When C2ClNO [P-1] (at 0.5 GPa) is calculated with PBEsol+D3, the calculated VBM–CBM gap is 3.27 eV. When CoPdSi [P4/nmm, tetragonal] is calculated with MS-B86bl, the calculated VBM–CBM gap is 0.00 eV.